DFT results

Calculations on HfGeTi2O8 in P422 with GGA-PBE yield an atomic volume of 10 Å3/atom.
With GGA-PBEsol, we obtain for monoclinic Cd₃HgSTe₃ in Pm (ε_biax = -0.5% in the (100) plane) an atomic volume of 31 Å3/atom.
Calculations on monoclinic RuCo₂NiSi₈ in C2/m (under 12 GPa) with GGA-PBE yield an atomic volume of 13 Å3/atom.
Calculations on monoclinic TaSbO₅ in Pm (ε_biax = -1.6% in the (100) plane) with SevenNet-0 (machine-learned potential) yield an atomic volume of 14 Å3/atom.
Calculations on hexagonal Mg₂PH in P6̄m2 (under 6 GPa) with AM05 yield an atomic volume of 18 Å3/atom.
Calculations on hexagonal MoAs (molybdenum monoarsenide) in P6₃/mmc with GGA-PBE yield an atomic volume of 16 Å3/atom.
Calculations on orthorhombic MoReS₂Te₂ in Imm2 (ε_biax = +1% in the (001) plane) with PET-OMAD-S (machine-learned potential) yield an atomic volume of 22 Å3/atom.
Calculations on trigonal BaCdAlSi₂ in P3m1 with MACE-MPA-0 (machine-learned potential) yield an atomic volume of 26 Å3/atom.